Crystal, Case, Method, Remark, Work function φ [eV]
SnW2S3Se3, isolated sheet, PBEsol, doubtful, 5.63
MoTe2, "isolated sheet, +1% in-plane uniaxial strain perpendicular to the shortest lattice vector", LDA, -, 4.82
NbMoTe4, isolated sheet, PBE, -, 5.01
NbTe2, sheet, PBE, -, 4.65
GeSc2S2Te2, "isolated sheet, +2% equibiaxial in-plane strain", r2SCAN+rVV10, doubtful, 5.29
NbWS2Te2, "isolated sheet, -0.5% equibiaxial in-plane strain", rVV10, doubtful, 4.87
WSn3S7Se, isolated sheet, PBEsol, doubtful, 5.76
PdTaNbS6, isolated sheet, PBEsol, -, 5.58
ordered MnPS1.5Te1.5, "isolated sheet, +2% equibiaxial in-plane strain", PBEsol, doubtful, 4.93
BiNbSe4, "isolated sheet, +1.5% in-plane uniaxial strain perpendicular to the shortest lattice vector", LDA, -, 5.67
ZnIn2S4, isolated sheet, PBEsol, doubtful, 4.50
ordered ZrSe1.75S0.25, "isolated sheet, same cell size and shape as Mo4Se7S", PBEsol, -, 5.36
HfTaTe4, "isolated sheet, +3% equibiaxial in-plane strain", PBE, -, 4.54
NbMoSe3Te, sheet, LDA, doubtful, 5.70
ZrSnTe4, "isolated sheet, +0.8% equibiaxial in-plane strain", PBEsol, -, 5.26
InSbTe3, "sheet, +1.5% biaxial strain in its plane", PBEsol, doubtful, 5.09
TaPtS3Se, "isolated sheet, -1% equibiaxial in-plane strain", PBE, doubtful, 4.89
GeSc2SeTe3, sheet, rSCAN, doubtful, 5.11
Zr2VTiSe8, isolated sheet, WC, -, 5.41
MnCrO4, "isolated sheet, same cell size and shape as FeCrO4", PBEsol, -, 7.03
CuGaSeTe, isolated sheet, HSE06, doubtful: this k-mesh is coarse for a metal, 4.92
ordered ReS1.5Se0.5, isolated sheet, PBE, doubtful, 4.65
Y3Se4, isolated sheet, PBE, doubtful, 5.11
ZrTiTe4, "sheet, +1.2% biaxial strain in its plane", LDA, -, 5.14
HfVS2Se2, isolated sheet, HSE06, doubtful: this k-mesh is coarse for a metal, 5.95
C, "isolated sheet, uniaxial strain of +4% in the sheet plane, transverse to the shortest primitive vector, no Poisson relaxation", HSE03, doubtful, 4.43
MoReS4, isolated sheet, r2SCAN+rVV10, -, 4.61
NbZrS2Te2, "isolated sheet, +2.4% equibiaxial in-plane strain", r2SCAN+rVV10, -, 4.96
NbMoS4, "isolated sheet, +2% in-plane uniaxial strain perpendicular to the shortest lattice vector", r2SCAN, -, 6.17
TaHfSe2S2, sheet, PW91, doubtful, 4.89
VCl3, isolated sheet, r2SCAN, not the ground state, 6.41
HfSnSe4, "sheet, on the lattice of HfSnS4", revPBE, -, 5.26